DFT results

Calculations on Ba4FeTi2O10 [Cmce] (at 300 K) with r²SCAN+U yield a phonon frequency below which 50% of the heat is carried of 52 1/cm and a phonon frequency below which 90% of the heat is carried of 332 1/cm.